Simulation summary

Compound	Case	Functional	Remark	Result
amorphous mixed oxide of indium, gallium and zinc in the atomic proportions 2:3:1	O atom (bonded to 2 In and 1 Ga at 1.85 to 2.16 Å), quenched, defect-free, sample ID 8	r2SCAN	such values missed their lab check; a learned potential made the glass	quadrupole coupling C_Q of ¹⁷O 4.81 MHz; field-gradient asymmetry η 0.10
amorphous In-Ga mixed oxide with a molar In-to-Ga ratio of 2:1	O atom (bonded to 3 In and 1 Ga at 2.03 to 2.31 Å), quenched, defect-free, sample ID 6	HSE06 on r2SCAN geometries	such values missed their lab check; a learned potential made the glass	quadrupole coupling C_Q of ¹⁷O 2.26 MHz
amorphous Ga-Zn oxide (Ga:Zn = 5:1)	O atom (bonded to 2 Ga and 1 Zn; 3.05 Å from the defect) at an O vacancy (charge +2; the missing O was bonded to 2 Ga and 1 Zn; nearest metals Ga at 2.0 Å, Ga at 2.1 Å, Zn at 2.5 Å, Ga at 3.6 Å and Zn at 3.7 Å)	r2SCAN	such values missed their lab check; a learned potential made the glass	quadrupole coupling C_Q of ¹⁷O 5.47 MHz; field-gradient asymmetry η 0.63
amorphous Ga-Zn oxide (Ga:Zn = 2:1)	O atom (of a hydroxyl; neighbours Ga at 1.94 Å (which has 4 O), Zn at 2.11 Å (4 O), Zn at 2.14 Å (4 O); H at 0.974 Å; 0.97 Å from the defect) at interstitial H (charge +1; as a hydroxyl; nearest metals Ga at 2.4 Å, Zn at 2.5 Å, Zn at 2.6 Å, Ga at 2.8 Å and Ga at 3.1 Å)	LAK on r2SCAN geometries	such values missed their lab check; a learned potential made the glass	quadrupole coupling C_Q of ¹⁷O -5.59 MHz; field-gradient asymmetry η 0.44
amorphous In-Zn mixed oxide with a molar In-to-Zn ratio of 2:1	O atom (bonded to 2 In and 2 Zn; 3.58 Å from the defect) at interstitial H (charge +1; as a hydroxyl; nearest metals In at 2.7 Å, In at 2.8 Å, Zn at 2.8 Å, In at 2.9 Å and In at 3.1 Å)	LAK on r2SCAN geometries	such values missed their lab check; a learned potential made the glass	quadrupole coupling C_Q of ¹⁷O -2.46 MHz
am-In2O3	O atom (bonded to 4 In; 3.88 Å from the defect) at an O vacancy with one H 2.1 Å away (charge -1; as H on metal; the missing O was bonded to 3 In; the metals nearest to the vacant site are In at 1.6 Å, In at 1.8 Å, In at 2.1 Å, In at 3.6 Å and In at 3.8 Å)	HSE06 on r2SCAN geometries	such values missed their lab check; a learned potential made the glass; it may ionize in a larger cell; metals trap two of the electrons, and in HSE06 such forms are almost never as stable as charge +1	quadrupole coupling C_Q of ¹⁷O -2.53 MHz
amorphous mixed oxide of indium, gallium and zinc in the atomic proportions 3:1:1	O atom (bonded to 2 In, 1 Ga and 1 Zn; to 2 In and 1 Ga without the defect; 3.63 Å from the defect) at interstitial H (charge -1; as a hydroxyl; nearest metals Zn at 2.4 Å, Zn at 2.7 Å, In at 2.7 Å, In at 2.9 Å and In at 2.9 Å)	LAK on r2SCAN geometries	such values missed their lab check; a learned potential made the glass; metals trap two of the electrons, and in HSE06 such forms are almost never as stable as charge +1; includes a lasting rearrangement of the glass	quadrupole coupling C_Q of ¹⁷O 1.75 MHz
amorphous mixed oxide of indium, gallium and zinc in the atomic proportions 5:1:3	O atom (bonded to 2 In and 1 Ga; 2.68 Å from the defect) at interstitial H (charge -1; as a hydroxyl; nearest metals In at 2.5 Å, In at 2.6 Å, In at 2.6 Å, Ga at 2.7 Å and Zn at 3.0 Å)	LAK on r2SCAN geometries	such values missed their lab check; a learned potential made the glass; it may ionize in a larger cell; metals trap two of the electrons, and in HSE06 such forms are almost never as stable as charge +1	quadrupole coupling C_Q of ¹⁷O 4.46 MHz
amorphous mixed oxide of indium, gallium and zinc in the atomic proportions 2:1:2	O atom (bonded to 2 In and 2 Zn; 3.22 Å from the defect) (the lower in coupling of 2 such) at an O vacancy holding two H (charge 0; as two H on metals; the missing O was bonded to 2 In and 1 Zn; nearest metals Zn at 2.0 Å, In at 2.1 Å, Zn at 2.9 Å, In at 3.1 Å and Zn at 3.4 Å)	LAK on r2SCAN geometries	such values missed their lab check; a learned potential made the glass; includes a lasting rearrangement of the glass	quadrupole coupling C_Q of ¹⁷O 2.96 MHz
amorphous Ga2O3	O atom (bonded to 3 Ga; 2.79 Å from the defect) at an O vacancy (charge 0; the missing O was bonded to 4 Ga; nearest metals Ga at 1.2 Å, Ga at 1.7 Å, Ga at 2.2 Å, Ga at 2.5 Å and Ga at 3.5 Å)	r2SCAN	such values missed their lab check; a learned potential made the glass	quadrupole coupling C_Q of ¹⁷O 5.73 MHz; field-gradient asymmetry η 0.41
amorphous In-Ga-Zn oxide (In:Ga:Zn = 4:2:3)	O atom (bonded to 3 In; 3.26 Å from the defect) at interstitial H (charge +1; as a hydroxyl; nearest metals In at 2.6 Å, In at 2.7 Å, In at 2.8 Å, In at 2.9 Å and Ga at 3.1 Å)	HSE06 on r2SCAN geometries	such values missed their lab check; a learned potential made the glass	quadrupole coupling C_Q of ¹⁷O 6.00 MHz
amorphous InGaZnO4 (cooled at 3 K/ps)	O atom (bonded to 2 In, 1 Ga and 1 Zn; to 1 In, 1 Ga and 1 Zn without the defect; 3.32 Å from the defect) at an O vacancy with one H 3.6 Å away (charge -1; as H on metal; the missing O was bonded to 2 In and 1 Zn; the metals nearest to the vacant site are Zn at 1.4 Å, Ga at 1.5 Å, In at 2.4 Å, Zn at 2.9 Å and Zn at 3.5 Å)	r2SCAN	such values missed their lab check; a learned potential made the glass; metals trap two of the electrons, and in HSE06 such forms are almost never as stable as charge +1; the sign means little, as η is near 1	quadrupole coupling C_Q of ¹⁷O 2.22 MHz; field-gradient asymmetry η 0.97
amorphous In-Ga-Zn oxide (In:Ga:Zn = 2:1:3)	O atom (bonded to 1 In and 2 Ga; 3.34 Å from the defect) at an O vacancy holding one H (charge -1; as H on metal; the missing O was bonded to 3 In; nearest metals In at 2.1 Å, In at 2.6 Å, In at 2.6 Å, Ga at 2.6 Å and Ga at 3.1 Å)	HSE06 on r2SCAN geometries	such values missed their lab check; a learned potential made the glass; the structure isn't a minimum in HSE06; it may ionize in a larger cell; metals trap two of the electrons, and in HSE06 such forms are almost never as stable as charge +1	quadrupole coupling C_Q of ¹⁷O 4.05 MHz
amorphous In-Zn mixed oxide with a molar In-to-Zn ratio of 1:5	O atom (bonded to 4 Zn; 2.96 Å from the defect) at interstitial H (charge -1; as H on metal; nearest metals Zn at 1.7 Å, Zn at 1.7 Å, Zn at 1.7 Å, Zn at 3.3 Å and Zn at 3.4 Å)	LAK on r2SCAN geometries	such values missed their lab check; a learned potential made the glass; usually not the lowest form at this charge; the sign means little, as η is near 1	quadrupole coupling C_Q of ¹⁷O -1.80 MHz
amorphous In-Ga mixed oxide with a molar In-to-Ga ratio of 1:2	O atom (neighbours Ga at 1.83 Å (which has 4 O), In at 2.12 Å (5 O), In at 2.17 Å (5 O); 2.51 Å from the defect) at an O vacancy holding one H (charge +1; as H on metal; the missing O was bonded to 2 In and 1 Ga; nearest metals Ga at 1.7 Å, In at 2.1 Å, In at 2.3 Å, Ga at 3.4 Å and Ga at 3.5 Å)	LAK on r2SCAN geometries	such values missed their lab check; a learned potential made the glass	quadrupole coupling C_Q of ¹⁷O 6.00 MHz; field-gradient asymmetry η 0.19
amorphous In-Ga-Zn oxide (In:Ga:Zn = 1:3:2)	O atom (bonded to 2 In and 1 Zn; 3.26 Å from the defect) at an O vacancy (charge 0; the missing O was bonded to 1 In and 2 Zn; nearest metals Zn at 1.8 Å, In at 1.8 Å, Zn at 1.8 Å, In at 3.4 Å and In at 3.4 Å)	LAK on r2SCAN geometries	such values missed their lab check; a learned potential made the glass	quadrupole coupling C_Q of ¹⁷O 4.96 MHz